DFT results

HSE06 predicts that the Li–vacancy complex (Li(Zn)–V(O)) in InGaZnO4 (IGZO) (P2/m) (cation-ordered model, O sublattice site surrounded by 3 In + 1 Zn at 2.12 Å on average, spin moment 0 μB at charge +1 and 1 μB at charge 0, higher-energy local minimum at charge +1) (remark: one charge is never the lowest (negative U); from an extrapolated curve; such values missed their lab check) has a relaxation energy in charge state 0, from the equilibrium geometry of charge state +1 of 0.85 eV and a Huang–Rhys factor for lattice relaxation after the charge-state change +1 → 0, evaluated in charge state 0 of 34.
HSE06 predicts that La on Hf's site next to a vacancy of O in monoclinic HfO2 (P21/c) (on the O site with 3 Hf neighbours at a mean 2.08 Å, net spin 1 μB at charge 0 and 0 μB at charge -1) (remark: such values missed their lab check) has a relaxation energy in charge state 0, from the equilibrium geometry of charge state -1 of 0.96 eV, a Huang–Rhys factor for lattice relaxation after the charge-state change -1 → 0, evaluated in charge state 0 of 28, an accepting-mode phonon energy ħΩ for charge state 0, along the 0/-1 configuration coordinate of 28 meV, a relaxation energy in charge state -1, from the equilibrium geometry of charge state 0 of 0.91 eV, a Huang–Rhys factor for lattice relaxation after the charge-state change 0 → -1, evaluated in charge state -1 of 27 and an accepting-mode phonon energy ħΩ for charge state -1, along the 0/-1 configuration coordinate of 26 meV.
HSE06 gives the Si–vacancy complex (Si(N)–V(N)) in β-silicon nitride (on N bonded to 3 Si at 1.74 Å on average and N bonded to 3 Si at 1.74 Å on average, magnetization 0 μB per cell at charge -2 and 1 μB per cell at charge -3) (remark: such values missed their lab check) a relaxation energy in charge state -2, from the equilibrium geometry of charge state -3 of 0.78 eV, a Huang–Rhys factor for lattice relaxation after the charge-state change -3 → -2, evaluated in charge state -2 of 14, an accepting-mode phonon energy ħΩ for charge state -2, along the -2/-3 configuration coordinate of 45 meV, a relaxation energy in charge state -3, from the equilibrium geometry of charge state -2 of 0.72 eV, a Huang–Rhys factor for lattice relaxation after the charge-state change -2 → -3, evaluated in charge state -3 of 13 and an accepting-mode phonon energy ħΩ for charge state -3, along the -2/-3 configuration coordinate of 44 meV.
HSE06 gives Zn on Si's site in Si2N2O (Cmc21) (net spin 2 μB at charge 0 and 1 μB at charge -1, in a metastable form at charge -1) (remark: such values missed their lab check) a relaxation energy in charge state 0, from the equilibrium geometry of charge state -1 of 0.80 eV, a Huang–Rhys factor for lattice relaxation after the charge-state change -1 → 0, evaluated in charge state 0 of 13, an accepting-mode phonon energy ħΩ for charge state 0, along the 0/-1 configuration coordinate of 50 meV, a relaxation energy in charge state -1, from the equilibrium geometry of charge state 0 of 0.85 eV, a Huang–Rhys factor for lattice relaxation after the charge-state change 0 → -1, evaluated in charge state -1 of 13 and an accepting-mode phonon energy ħΩ for charge state -1, along the 0/-1 configuration coordinate of 57 meV.
r2SCAN gives N on the Ga site in wurtzite gallium nitride (P63mc) (total magnetic moment 1 μB for q = +1 and 0 μB for q = 0) (remark: such values missed their lab check) a relaxation energy in charge state +1, from the equilibrium geometry of charge state 0 of 0.63 eV, a Huang–Rhys factor for lattice relaxation after the charge-state change 0 → +1, evaluated in charge state +1 of 15, an accepting-mode phonon energy ħΩ for charge state +1, along the +1/0 configuration coordinate of 37 meV, a relaxation energy in charge state 0, from the equilibrium geometry of charge state +1 of 0.56 eV, a Huang–Rhys factor for lattice relaxation after the charge-state change +1 → 0, evaluated in charge state 0 of 15 and an accepting-mode phonon energy ħΩ for charge state 0, along the +1/0 configuration coordinate of 31 meV.
HISS predicts that Zr-site Co in m-zirconia (total magnetic moment 4 μB for q = +1 and 5 μB for q = 0) (remark: the same atoms are lower as another defect; the spin is unsure; such values missed their lab check) has a relaxation energy in charge state +1, from the equilibrium geometry of charge state 0 of 1.14 eV, a Huang–Rhys factor for lattice relaxation after the charge-state change 0 → +1, evaluated in charge state +1 of 28, an accepting-mode phonon energy ħΩ for charge state +1, along the +1/0 configuration coordinate of 34 meV, a relaxation energy in charge state 0, from the equilibrium geometry of charge state +1 of 1.55 eV, a Huang–Rhys factor for lattice relaxation after the charge-state change +1 → 0, evaluated in charge state 0 of 35 and an accepting-mode phonon energy ħΩ for charge state 0, along the +1/0 configuration coordinate of 40 meV.
HISS gives Nb on Si's site in diamond cubic Si (Fd-3m) (net spin 0 μB at charge +1 and 1 μB at charge 0) (remark: such values missed their lab check) a relaxation energy in charge state +1, from the equilibrium geometry of charge state 0 of 0.17 eV and a relaxation energy in charge state 0, from the equilibrium geometry of charge state +1 of 0.52 eV.
HISS gives Nb on Ge's site in diamond-cubic Ge (Fd-3m) (net spin 1 μB at charge 0 and 2 μB at charge -1) (remark: such values missed their lab check) a relaxation energy in charge state 0, from the equilibrium geometry of charge state -1 of 0.03 eV, a Huang–Rhys factor for lattice relaxation after the charge-state change -1 → 0, evaluated in charge state 0 of 2.1, an accepting-mode phonon energy ħΩ for charge state 0, along the 0/-1 configuration coordinate of 16 meV, a relaxation energy in charge state -1, from the equilibrium geometry of charge state 0 of 0.03 eV, a Huang–Rhys factor for lattice relaxation after the charge-state change 0 → -1, evaluated in charge state -1 of 2.1 and an accepting-mode phonon energy ħΩ for charge state -1, along the 0/-1 configuration coordinate of 17 meV.